First-principles data

| compound | symmetry | case | method | result | experiment |
|---|---|---|---|---|---|
| lanthanum yttrium oxide (LaYO$_3$) | P$\bar{3}$m1, No. 164 | +1% biaxial strain in the (10-10) plane, other dimensions held | r2SCAN meta-GGA | lowest zone-center optical phonon frequency (negative if imaginary) 66.25 cm⁻¹ | - |
| In$_2$PSb | R3m, No. 160 | - | MACE-MPA-0 (machine-learned potential) | lowest zone-center optical phonon frequency (negative if imaginary) 42.99 cm⁻¹ | - |
| GaInCs$_2$Se$_4$ | I$\bar{4}$2m, No. 121 | - | DFT-LDA | lowest zone-center optical phonon frequency (negative if imaginary) 49.78 cm⁻¹ | - |
| SnCdAg$_2$ | P3m1, No. 156 | - | MACE-MPA-0 (machine-learned potential) | lowest zone-center optical phonon frequency (negative if imaginary) 27.38 cm⁻¹ | - |
| Y2HfSiO7 | Cm | - | MACE-MPA-0 (machine-learned potential) | lowest zone-center optical phonon frequency (negative if imaginary) 89.55 cm⁻¹ | - |
| SnSi$_3$ | R3m, No. 160 | on the lattice of GeSi3 | GFN1-xTB (tight binding) | lowest zone-center optical phonon frequency (negative if imaginary) 26.17 cm⁻¹ | - |
| Hg$_2$SeTe | P3m1, No. 156 | +3% uniaxial strain along [11-20] | DFT (PBEsol) | lowest zone-center optical phonon frequency (negative if imaginary) 17.66 cm⁻¹ | - |
| B$_2$NP | R3m, No. 160 | +0.8% biaxial strain in the (11-20) plane | GFN1-xTB (tight binding) | lowest zone-center optical phonon frequency (negative if imaginary) 283.1 cm⁻¹ | - |
| 4H-zinc sulphide | - | +2.4% biaxial strain in the (0001) plane | DFT (PBE) | lowest zone-center optical phonon frequency (negative if imaginary) 53.10 cm⁻¹; mean high-frequency relative permittivity 5.927 | unstrained ZnS (sphalerite, F-43m): electronic permittivity = 5.2 |
| GaIn$_2$Sb$_3$ | Imm2, No. 44 | - | r2SCAN meta-GGA | lowest zone-center optical phonon frequency (negative if imaginary) 43.13 cm⁻¹ | - |
| Ti8Al2C3N3 | P3m1 | - | PET-OMat-S (machine-learned potential) | lowest zone-center optical phonon frequency (negative if imaginary) 62.04 cm⁻¹ | - |
| Al$_2$Ir | P4/mmm, No. 123 | +1.5% uniaxial strain along [110] | DFT (PBEsol) | lowest zone-center optical phonon frequency (negative if imaginary) 183.9 cm⁻¹ | - |
| W$_2$Al | Fmmm, No. 69 | - | r2SCAN meta-GGA | lowest zone-center optical phonon frequency (negative if imaginary) -57.40 cm⁻¹ | - |
| HfZrSi$_4$ | F222, No. 22 | - | PET-OMat-S (machine-learned potential) | lowest zone-center optical phonon frequency (negative if imaginary) 128.7 cm⁻¹ | - |
| WMoCSi | Pmm2 | - | DFT (PBE) | lowest zone-center optical phonon frequency (negative if imaginary) 119.7 cm⁻¹ | - |
| Zr$_2$SrBaO$_6$ | Amm2, No. 38 | - | MACE-MPA-0 (machine-learned potential) | lowest zone-center optical phonon frequency (negative if imaginary) -38.86 cm⁻¹ | - |